1. fluorite CoSi2 Σ11 (113)[1-10] symmetric tilt boundary with Cl replacing Co, GB solute coverage = 1.07 atoms nm⁻²: r2SCAN meta-GGA (remark: not checked against measurements) minimum E_seg with respect to an equivalent bulk CoSi2 site (negative if bound) -0.76 eV